Simulation summary

## Ir-substituted C54-TiSi2(111) (Si-terminated, one Si → Ir, site depth 0.6 Å), Ir relaxes to an off-site position, axes chosen so that a < b < c
rev-vdW-DF2 results
remark: the clean surface is partly reconstructed; metastable, as a structure with a displaced host atom lies lower
z(Ir) − z(top atoms of clean surface): -1.67 Å
Ir displacement from the ideal lattice site: 1.07 Å
distance between Ir and the closest Si atom: 2.29 Å
distance between Ir and the closest Ti atom: 2.57 Å
net Bader charge of Ir: -2.14 e
largest shift in a host atom's position: 0.36 Å

## Ir in place of one Si atom in the top plane of the Si-terminated CoSi2(111) surface, Ir relaxes off the site
rev-vdW-DF2 results
z(Ir) − z(top atoms of clean surface): -2.11 Å
Ir displacement from the ideal lattice site: 2.11 Å
distance between Ir and the closest Si atom: 2.46 Å
distance between Ir and the closest Co atom: 2.60 Å
net Bader charge of Ir: -1.17 e
largest shift in a host atom's position: 0.43 Å

## Ir in place of one Ru atom 1.3 Å below the Al-terminated RuAl(100) surface
rev-vdW-DF2 results
z(Ir) − z(top atoms of clean surface): -1.27 Å
Ir displacement from the ideal lattice site: 0.02 Å
distance between Ir and the closest Al atom: 2.50 Å
distance between Ir and the closest Ru atom: 2.97 Å
net Bader charge of Ir: -2.79 e
largest shift in a host atom's position: 0.04 Å

## Ir substituting for one Ni atom at a depth of 4.0 Å in Ni/Si-terminated NiSi(111), indices refer to a cell with b < a < c
rev-vdW-DF2 results
z(Ir) − z(top atoms of clean surface): -3.94 Å
Ir displacement from the ideal lattice site: 0.04 Å
distance between Ir and the closest Si atom: 2.35 Å
distance between Ir and the closest Ni atom: 2.69 Å
net Bader charge of Ir: -1.59 e
largest shift in a host atom's position: 0.11 Å